r²SCAN+rVV10 with HSE06 band edges gives Mo(110) on LiTaO3(11−20) (lithium niobate structure) an electron barrier of 1.11 eV.